DFT results

- N4 Ti2 V1 Zr1 (space group F222), neutral H interstitial, 32-atom cell, from the pure elements: SevenNet-0 (machine-learned potential) defect formation enthalpy ΔHf 1.61 eV
- Ga8 N1 P7 (space group R3), neutral Ga-on-P antisite defect (site 3 of 3), 32-atom cell, from the pure elements: LDA (remark: doubtful: it includes the strain energy of another functional's geometry) defect formation enthalpy ΔHf 1.09 eV
- Ti1 W2 (space group I4/mmm), neutral O interstitial, 27-atom cell, W-rich: HSE (remark: doubtful: it includes the strain energy of another functional's geometry) defect formation enthalpy ΔHf -2.33 eV
- B2 NiAl (space group Pm-3m), Mo substituting for Al, 1 in 16: GGA-PBEsol electronic density of states near the Fermi level (within about 0.4 eV) 0.555 states/eV per atom
- Ir1 Rh3 (space group Pmmm), (1 1 0) face, 8.8 Å film: HSEsol+SOC WF 5.28 eV
- Br6 K5 Rb1 (space group Cm): r²SCAN (remark: doubtful) hole effective mass (harmonic mean over directions) 1.666 m_e
- ordered In0.25Ga0.75Te0.75S0.25 (space group P3m1), neutral vacancy on the Te sublattice (site 2 of 3), 32-atom cell: PBE0 computed widest band gap in the vicinity of the Fermi level 1.262 eV, computed highest occupied to lowest unoccupied eigenvalue gap 1.262 eV
- Cu1 Ru1 Zn2 (space group Fm-3m): GGA-PBEsol (remark: without LO-TO splitting) highest optical phonon frequency at Γ 232 cm^-1